We ran r2SCAN on ScCoTe (F-43m) and found that its total magnetic moment per atom is 0.0 μB/atom.

We ran r2SCAN on Cu4MgP2 (P4_2/mnm) and found that its total magnetic moment per atom is 0.0 μB/atom.

When Zr3HfMg2N6 (P6_3/mmc) is calculated with r2SCAN, the total magnetic moment per atom is 0.0 μB/atom.

We ran r2SCAN+rVV10 on InSbSe3 (Pnma) and found that its total magnetic moment per atom is 0.0 μB/atom.

We ran r2SCAN+rVV10 on O3-VNaS2 (R-3m) (remark: the magnetic order is undecided) and found that its total magnetic moment per atom is 0.5 μB/atom.

We ran r2SCAN on ordered inverse spinel Ga2MgO4 (P4_122) and found that its total magnetic moment per atom is 0.0 μB/atom.

We ran r2SCAN on Cr2LiTe4 (Fd-3m) and found that its total magnetic moment per atom is 0.8 μB/atom.

When Sc3Os2IrGe2B (Amm2) is calculated with r2SCAN, the total magnetic moment per atom is 0.0 μB/atom.

We ran r2SCAN+U on MgCr2O9P2 (Pnma) (remark: the magnetic order is undecided) and found that its total magnetic moment per atom is 0.4 μB/atom.

When Sc7O2N5 (C2/m) is calculated with PBEsol, the total magnetic moment per atom is 0.0 μB/atom.

When GaInZn2Li2P4 (Pmm2) is calculated with HSE06, the total magnetic moment per atom is 0.0 μB/atom.

When Ba3Th3Au6Sb8 (R3) is calculated with r2SCAN+rVV10, the total magnetic moment per atom is 0.0 μB/atom.